DFT results

At the r2SCAN level, ZnScO₂ (P2₁/c, monoclinic) shows a net magnetic moment of 0.00 μB per atom.
According to r2SCAN+U, Cs2MnF5 (P4/mmm) has a net magnetic moment of 0.00 μB per atom.
At the r2SCAN level, Ba3Fe2Sc2GePO5 (I4mm) shows a net magnetic moment of 0.00 μB per atom.
According to r2SCAN+rVV10, ZnSn₂Sb₂ (R-3m, rhombohedral) has a net magnetic moment of 0.00 μB per atom.